c-Si, point defect Ta_Si, charge 0, spin 1/2, about D2d symmetry, nucleus: Si with 4 Si at 2.36 Å, 6.66 Å from the atom with the most spin, mean of 8 alike by hybrid DFT (HSE06) (remark: the isotropic part lacks core polarization) -> isotropic ²⁹Si hyperfine coupling a -1.24 MHz, axial ²⁹Si hyperfine coupling b (A∥ = a + 2b) -0.05 MHz
β-Si3N4, Si_N–O_i, charge 0, spin 1/2, on the N site with 3 Si at a mean 1.74 Å, about C1 symmetry, nucleus: Si with 1 O at 1.65 Å and 3 N at 1.70 to 1.81 Å, 2.64 Å from the atom with the most spin by r2SCAN on HSE06 geometries (remark: this charge is never the stable one; the isotropic part lacks core polarization) -> isotropic ²⁹Si hyperfine coupling a 6.09 MHz, axial ²⁹Si hyperfine coupling b (A∥ = a + 2b) -2.79 MHz
alpha-quartz SiO2, point defect Cu_Si, charge +1, spin 2, about C2 symmetry, nucleus: Si with 4 O at 1.59 to 1.69 Å, 3.36 Å from the atom with the most spin, mean of 2 alike by PBEsol on HSE06 geometries (remark: a lower, rearranged state exists; the isotropic part lacks core polarization) -> isotropic ²⁹Si hyperfine coupling a 7.69 MHz, axial ²⁹Si hyperfine coupling b (A∥ = a + 2b) -0.45 MHz
4H-SiC [P63mc], B on C's site next to B on C's site, 4H polytype, charge -1, spin 1/2, on the quasi-cubic site of C and the quasi-cubic site of C, about Cs symmetry, nucleus: Si with 3 C at 1.88 to 1.91 Å and 1 B at 1.96 Å, 1.96 Å from the atom with the most spin, mean of 2 alike by r2SCAN on HSE06 geometries (remark: the isotropic part lacks core polarization) -> isotropic ²⁹Si hyperfine coupling a -53.5 MHz, axial ²⁹Si hyperfine coupling b (A∥ = a + 2b) -11.4 MHz